Computed values

Within GGA-PBEsol, Ba2TiPbO6 [Fm-3m] is found to have an electron effective mass m* of 0.37 mₑ.
rhombohedral Co1 Ir1 Ru2 Si8 [#160] was studied in GGA-PBE, where its average DOS within approximately ±0.4 eV of the Fermi level equals 0.417 states/eV per atom.
monoclinic Ba4 Cl3 Co2 P3 [#12] was studied in SevenNet-l3i5 (machine-learned potential), where its cell volume per atom equals 28.7 A^3/atom.
trigonal Mo2 S1 Se3 [#156] ((0001)-plane biaxial strain: +1%) was studied in rSCAN, where its harmonic average of the effective mass of holes over crystal directions equals 0.829 mₑ.